Computed values

We ran B3LYP-D4/C-PCM on the second transition state in the aqueous cleavage of the Si-Si bond of SiH3-SiH3 (a cluster model of silicon) by HF2⁻ with NH4⁺ (3 further explicit waters, etchant at 1 mol/L, its parts already together, associative path; at this point: Si-Si breaks and H transfer) and found that its Si-Si distance (bond to the leaving group) is 2.589 Å and its magnitude of the imaginary frequency is 220 cm-1.
We ran LAK on r2SCAN geometries on an O atom (bonded to 2 In, 1 Ga and 1 Zn; 2.90 Å from the defect) (the lower in coupling of 2 such) at an O vacancy holding one H (charge +1; as H on metal; the missing O was bonded to 2 In and 2 Zn; nearest metals Zn at 1.8 Å, Zn at 1.9 Å, In at 2.2 Å, In at 2.6 Å and Ga at 3.4 Å) in amorphous In-Ga-Zn oxide (In:Ga:Zn = 2:1:2) (remark: such values missed their lab check; a learned potential made the glass; the sign means little, as η is near 1) and found that its quadrupole coupling C_Q of ¹⁷O is -2.94 MHz.
When a N substitutional on O in zircon-type HfSiO₄ (charge +2, spin 1/2, about C1 symmetry, nucleus: Si with 3 O at 1.59 to 1.60 Å and 1 N at 1.84 Å, 1.84 Å from the atom with the most spin) is calculated with HSE06 (remark: a lower, rearranged state exists), the net spin on the atom (in its Voronoi cell) is 0.000 electrons, the net s spin on the atom (in its PAW sphere) is -0.003 electrons, the net p spin on the atom (in its PAW sphere) is -0.007 electrons and the net d spin on the atom (in its PAW sphere) is 0.002 electrons.
When the gas-phase dissociative electron attachment e⁻ + B(OiPr)2 → B(OiPr) + OiPr⁻ is calculated with r2SCAN-D4//ωB97X-D3(BJ) (remark: not checked against measurements), the thermochemical threshold energy at 0 K is 2.18 eV.
When the gas-phase reaction LaCp3 + H2O → LaCp2(OH) + CpH is calculated with PBE0-D3(BJ), the magnitude of the transition state's imaginary frequency is 896 cm-1, the O-H distance in the transition state (breaking bond) is 1.403 Å, the La-C distance in the transition state (breaking bond) is 3.112 Å, the C-H distance in the transition state (forming bond) is 1.285 Å and the La-O distance in the transition state (forming bond) is 2.333 Å.
When a 6-atom Ta nanocluster on the hydroxylated α-Al₂O₃(0001) surface carrying 15.3 bridging OH per nm² (lowest-lying isomer found, unreacted with the support) is calculated with r2SCAN+rVV10 (remark: this method missed its lab check; rests on an intact structure that is metastable against reacting with the surface), the binding energy per atom against isolated adatoms (positive if bound) is 3.75 eV, the energy to detach one atom as an isolated adatom is 4.69 eV, the energy per atom relative to the bulk metal is 3.06 eV, the binding energy per atom against free atoms (positive if bound) is 5.25 eV, the energy to split into adsorbed clusters of 4 and 2 atoms is 6.53 eV and the energy to split into adsorbed clusters of 3 and 3 atoms is 7.44 eV.
When the reaction O-H* + HfCp(NMe2)3 → O-Hf(C5H5)(NMe2)2* + HNMe2 (HfCp(NMe2)3 = (cyclopentadienyl)tris(dimethylamido)hafnium) at a full inhibitor layer of 3-hexyne (bound by hexyne + H* → C6H11*; 2.5 per nm²) on a-HfO₂ slab with 6.7 surface OH per nm² (at a gas pressure of 10 Pa, in a 1.19 nm² simulation cell) is calculated with transition-state theory on ωB97M-V//r2SCAN+rVV10 (remark: not checked against measurements; a surface atom is drawn up, over an unknown barrier; an unconfirmed saddle; one patch of a glass that a learned potential made; with estimated vibrations), the log10 of the net rate per site in s⁻¹, ignoring competing reactions (150 °C) is -22.9, the log10 of the net rate per site in s⁻¹, ignoring competing reactions (250 °C) is -19.9 and the log10 of the net rate per site in s⁻¹, ignoring competing reactions (350 °C) is -17.8.
When a Si atom (in SiH3; bonded to 3 H, and to Si of the surface) of reacted SiH3(NEt2) (split into SiH3 (on Si) and C4H10N (on Si)) on bare Si(100), with buckled dimers (p(2×2)) (coverage 0.85 per nm²) is calculated with PBEsol ΔSCF on r2SCAN+rVV10 geometries (remark: its lab check passed, but had no case like this; other products may be lower), the core-level Si 2p3/2 binding energy (from the vacuum level of the adsorbate-free surface, calibrated to one measured line) is 104.94 eV and the core-level Si 2p3/2 binding-energy shift (relative to the substrate's own line) is 0.60 eV.
When a surface Ni atom (bonded to 6 Al and 4 Ni, and to Ga of the adsorbate; 0.2 Å below the adsorbate-free surface's top heavy atom) beside intact adsorbed GaCl3 on clean NiAl(110) slab (at a coverage of 1.08/nm²) is calculated with r2SCAN on r2SCAN+rVV10 geometries (remark: at best metastable, as a reacted form is lower), the Bader charge of Ni (ground state) is -1.92 e and the Bader charge of Ni (with the core hole, counting its charge) is -1.15 e.
We ran ωB97M-V/C-PCM//B3LYP-D4 on the aqueous cleavage of the Si-Si bond of Si(OSiH3)3-SiH3 (a cluster model of silicon under its native oxide) by F⁻ (extra explicit waters: 3, etchant: 1 M, mechanism: associative) (remark: this method missed its lab check) and found that its Gibbs energy barrier at 25 °C (largest rise from the reactants or any minimum reached first) is 65.0 kJ/mol and its log10 of the Eyring rate per bond in s⁻¹ (25 °C, 1 mol/L of etchant) is 1.4.
When an O atom (of a hydroxyl; neighbours Ga at 2.00 Å (which has 5 O), In at 2.17 Å (6 O); H at 0.987 Å; 0.99 Å from the defect) at interstitial H (charge -1; as a hydroxyl; nearest metals Ga at 2.4 Å, In at 2.5 Å, In at 2.8 Å, In at 3.2 Å and Zn at 3.3 Å) in a-InGaZnO₄ (cooling rate 3 K/ps) is calculated with r2SCAN ΔSCF (remark: a learned potential made the glass; it may ionize in a larger cell; metals trap two of the electrons, and in HSE06 such forms are almost never as stable as charge +1; includes a lasting rearrangement of the glass; without the cell's charged background, about 0.2 eV higher per unit of positive charge), the core-level O 1s binding-energy shift (relative to its element's mean in the defect-free film) is 0.77 eV.
When the step in which adsorbed Al(CH₃)₃Cl and adsorbed ScCl₂ react to give adsorbed Al(CH₃)₂Cl and adsorbed Sc(CH₃)Cl₂ on Al/Sc-terminated Al₃Sc(111) is calculated with optB88-vdW//rev-vdW-DF2 (remark: the same calculation in rev-vdW-DF2 missed its lab check; an adsorbate has partly split; the saddle is only one stage's, and another may be higher; DFT didn't follow the whole path), the activation barrier from the separately adsorbed reactants is 0.13 eV.
When the reaction PhSH → SPh* + H* (by S-H scission; PhSH = benzenethiol) on Cu (111), bare (0.88 nm² supercell) is calculated with RPBE//r2SCAN+rVV10 (remark: not checked against measurements), the reaction energy (from the separated reactants to the adsorbed products) is 0.20 eV.
When a pair of substitutional molybdenum (replacing aluminum) and interstitial nitrogen atoms in Al in No. 225 (supercell of 108 sites, pair distance 4.29 Å, 1 shared host neighbour, N with 4 neighbouring Al) is calculated with r2SCAN (remark: not checked against measurements; the interaction reaches far, so further shells and periodic images may matter; may not be converged with the k-mesh), the binding energy (positive if they attract) is 0.112 eV.
We ran scalar-relativistic ωB97M-V on an isolated pair of neutral Rb and Ag atoms (lowest electronic state found, relative to the separate atoms) (remark: not checked against measurements) and found that its interaction energy (1.3 Å apart) is 53.84 eV, its interaction energy (1.4 Å apart) is 35.67 eV, its interaction energy (1.5 Å apart) is 23.69 eV, its interaction energy (1.6 Å apart) is 15.73 eV, its interaction energy (1.8 Å apart) is 6.826 eV and its interaction energy (2 Å apart) is 2.693 eV.
When an unsupported (100) film with a thickness of 0.45 nm, made of AlRh in No. 221 (3 atomic planes, both outermost planes Al, [010] transport at 300 K) is calculated with PBEsol on rescaled r2SCAN geometries (remark: not checked against measurements; the relaxation wasn't fully converged; functionals differ widely on its moments), the ballistic conductance per width is 7.12 G₀/nm, the ballistic conductance per cross-sectional area is 1.24 ×10¹⁵ S/m², the ratio to the bulk's ballistic conductance per area is 2.57, the ratio to the bulk's conductivity (at the same constant relaxation time) is 1.66 and the share of the ballistic conductance in the majority spin channel is 53 %.
We ran LAK on r2SCAN geometries on an O atom (neighbours Zn at 1.98 Å (which has 5 O), Zn at 2.02 Å (4 O), Zn at 2.02 Å (4 O), In at 2.16 Å (5 O); 2.42 Å from the defect) at interstitial H (charge 0; as H on metal; nearest metals Zn at 1.7 Å, In at 2.1 Å, In at 2.4 Å, In at 3.0 Å and In at 3.3 Å) in a-In-Zn-O (cation ratio In:Zn = 1:1) (remark: a learned potential made the glass; the structure isn't a minimum in HSE06; this form is never the stable one in HSE06) and found that its isotropic ¹⁷O hyperfine coupling is -34.6 MHz, its principal ¹⁷O hyperfine value (smallest in size) is -9.1 MHz, its principal ¹⁷O hyperfine value (middle in size) is -9.5 MHz and its principal ¹⁷O hyperfine value (largest in size) is -85.1 MHz.
We ran scalar-relativistic r2SCAN on an isolated pair of neutral Cu and Ba atoms (lowest electronic state found, the interaction energy over the bare nuclei's repulsion) (remark: not checked against measurements) and found that its screening function (2.2 Å apart) is -8.67e-05 and its screening function (2.4 Å apart) is -0.000171.
When the gas-phase reaction MoOBr3 → MoOBr2 + Br is calculated with a collision-limit estimate on PBE0-D3(BJ) with Lindemann falloff (remark: not checked against measurements), the log10 of an upper bound on the rate constant in s⁻¹ (300 °C, in 100 Pa of N2) is -9.1.
When orthorhombic Ni₂BaP₄ (r2SCAN-relaxed structure, a < b < c) is calculated with r2SCAN + Boltzmann transport with a constant relaxation time (remark: this method missed its lab check on Hall coefficients for a constant mean free path), the ordinary weak-field Hall coefficient at 295 K (negative if electron-like) (field along a) is 2.62 ×10⁻¹⁰ m³/C, the ordinary weak-field Hall coefficient at 295 K (negative if electron-like) (field along b) is 6.13 ×10⁻¹⁰ m³/C, the ordinary weak-field Hall coefficient at 295 K (negative if electron-like) (field along c) is 1.91 ×10⁻¹⁰ m³/C and the ordinary weak-field Hall coefficient at 295 K (negative if electron-like) (averaged over directions) is 3.55 ×10⁻¹⁰ m³/C.
We ran G0W0 from r2SCAN + r2SCAN+rVV10 relaxation energies on As on B's site in h-BN in P63/mmc (remark: an unsure finite-size correction; the host's gap may be too narrow; not converged with the cell's size; not checked against measurements) and found that its transition level above valence band (+2/+1) is 0.78 eV.
We ran HSE06+rVV10 on r2SCAN+rVV10 geometries on an isolated Mo atom on suspended defect-free single-layer 2H-MoS₂, strained 2% biaxially in tension (remark: not checked against measurements; a trap on the path costs more to leave; assumes that the spin changes freely) and found that its barrier to pass through the sheet from where it lands is 0.80 eV.
We ran HISS on substitutional N on the O site in amorphous In-Ga-O (In:Ga = 1:2) (oxygen position formerly bound to one gallium (1.83 Å) and two indium atoms (2.06, 2.15 Å)) (remark: a learned potential made the glass; not checked against measurements, and a related check on crystals missed; one site in one model) and found that its reaction energy of filling the O vacancy (negative if favourable) (from ½N2, charge 0 when empty and -1 when filled, Fermi level at the conduction band minimum) is -1.05 eV and its reaction energy of filling the O vacancy (negative if favourable) (from ½N2, charge +2 when empty and -1 when filled, Fermi level at the conduction band minimum) is -2.03 eV.
When interstitial Zn in ScAl7N8 in Cm (an ordered alloy) is calculated with G0W0 from r2SCAN + r2SCAN relaxation energies (remark: a lower state may be missing; not converged with the cell's size; a charge may not be stable; the host's gap may be too narrow; not checked against measurements), the transition level above valence band (0/-1) is 5.56 eV.
We ran HSE06 on r2SCAN+rVV10 geometries on a free-standing ZrO₂ slab (parent phase: monoclinic P21/c, orientation: (001), cation layers: 8) (no adsorbates) (remark: not checked against measurements; the k-mesh can miss a band edge) and found that its electron affinity (from the bulk band edge, mean of both faces) is 3.09 eV.
We ran HSE06 on r2SCAN geometries on a Zn atom (neighbours O at 1.90, 1.98 and 1.98 Å; H at 1.76 Å; nearest metal Zn at 2.99 Å; 1.76 Å from the defect) at an O vacancy holding one H (charge -1; as H on metal; the missing O was bonded to 2 In and 2 Zn; nearest metals Zn at 1.9 Å, In at 1.9 Å, Zn at 2.3 Å, In at 2.6 Å and Zn at 3.7 Å) in amorphous In-Ga-Zn oxide (In:Ga:Zn = 2:1:3) (remark: such values missed their lab check; a learned potential made the glass; it may ionize in a larger cell; metals trap two of the electrons, and in HSE06 such forms are almost never as stable as charge +1) and found that its quadrupole coupling C_Q of ⁶⁷Zn is 24.6 MHz and its field-gradient asymmetry η is 0.85.
We ran r2SCAN on a Ga atom (bonded to 4 O; 3.64 Å from the defect) at an O vacancy holding one H (charge -1; as H on metal; the missing O was bonded to 2 Ga and 2 Zn; nearest metals Ga at 1.3 Å, Zn at 1.8 Å, Zn at 2.1 Å, Zn at 3.2 Å and Zn at 3.4 Å) in a-Ga-Zn-O (cation ratio Ga:Zn = 1:1) (remark: such values missed their lab check; a learned potential made the glass; metals trap two of the electrons, and in HSE06 such forms are almost never as stable as charge +1) and found that its quadrupole coupling C_Q of ⁷¹Ga is -16.9 MHz and its field-gradient asymmetry η is 0.86.
We ran RPBE + a Boltzmann size-effect model on MoAl₅ in No. 167 (orientation-averaged, single crystal, diffuse surface scattering (p = 0)) (remark: not checked against measurements; its bulk resistivity comes from a calculation that missed its lab check) and found that its thin-film resistivity at 295 K (5 nm thick) is 43.8 μΩ cm, its thin-film resistivity at 295 K (10 nm thick) is 33.2 μΩ cm, its thin-film resistivity at 295 K (20 nm thick) is 27.5 μΩ cm and its thin-film resistivity at 295 K (50 nm thick) is 24.1 μΩ cm.
When an O atom (bonded to 1 In and 2 Ga at 1.88 to 2.11 Å) in amorphous In-Ga-Zn oxide (In:Ga:Zn = 4:2:3) (defect-free, quenched sample 5) is calculated with LAK on r2SCAN geometries (remark: such values missed their lab check; a learned potential made the glass), the quadrupole coupling C_Q of ¹⁷O is 4.20 MHz.
We ran RPBE//rev-vdW-DF2 on surface decomposition of Ir(CH₂CHCHCH₂)* to Ir* + CH₂CHCHCH₂* over Ir(111) (remark: this method puts whole depositions too far uphill) and found that its reaction energy (each species adsorbed separately) is 1.02 eV.
We ran ωB97M-V//ωB97X-D3(BJ) on gaseous SnMe2(NH2)2 (name: diamidodimethyltin) and found that its change in the cation's energy on relaxing from the neutral's geometry is -0.70 eV.
We ran HSE06 on r2SCAN geometries on an H atom (of a hydroxyl; nearest O at 0.973 and 2.11 Å; its O has Zn at 2.01 Å (which has 4 O), In at 2.13 Å (6 O), In at 2.63 Å (5 O)) at interstitial H (charge -1; as a hydroxyl; nearest metals In at 2.5 Å, Zn at 2.7 Å, In at 2.7 Å, In at 2.8 Å and In at 3.1 Å) in amorphous In-Ga-Zn oxide (In:Ga:Zn = 3:1:1) (remark: such values missed their lab check, which had only other elements; a learned potential made the glass; it may ionize in a larger cell; metals trap two of the electrons, and in HSE06 such forms are almost never as stable as charge +1; includes a lasting rearrangement of the glass) and found that its quadrupole coupling C_Q of ²H is 0.278 MHz and its field-gradient asymmetry η is 0.09.